Within transition-state theory on HSE06-D3(BJ)//r²SCAN+rVV10, tetrakis(ethylmethylamido)hafnium adsorbed on NH2-functionalized α-cristobalite SiO2(101) (4.9 groups nm⁻²) (1.63 nm² periodic slab, gas held at 10 Pa) (remark: not checked against measurements; the slab has a lower form; the surface is metastable, as it has a lower form) is found to have a log10 of the equilibrium fractional coverage by the intact molecule, ignoring reactions (250 °C) of -9.1.

Diethylzinc adsorbed on amorphous HfO2 with 6.7 OH/nm² (1.19 nm² periodic slab, gas held at 10 Pa) was studied in transition-state theory on rev-vdW-DF2//r²SCAN+rVV10 (remark: not checked against measurements; one patch of a glass that a learned potential made), where its log10 of the equilibrium fractional coverage by the intact molecule, ignoring reactions (250 °C) equals -6.5.

Tetrakis(dimethylamido)hafnium adsorbed on a full inhibitor layer of butanethiol (bound by BuSH → C4H9S* + ½ H2; 6.1 per nm²) on clean W(110) (1.48 nm² periodic slab, gas held at 10 Pa) was studied in transition-state theory on rev-vdW-DF2//r²SCAN+rVV10 (remark: not checked against measurements; with estimated vibrations), where its log10 of the equilibrium fractional coverage by the intact molecule, ignoring reactions (250 °C) equals -12.1.

Tricarbonyl(trimethylenemethane)ruthenium adsorbed on a full inhibitor layer of diethyl disulfide (bound by Et2S2 → 2 C2H5S*; 2.8 per nm²), less one molecule per cell, on clean TiN(100) (1.78 nm² periodic slab, gas held at 10 Pa) was studied in transition-state theory on r²SCAN+rVV10 (remark: not checked against measurements; with estimated vibrations), where its log10 of the equilibrium fractional coverage by the intact molecule, ignoring reactions (250 °C) equals -5.5.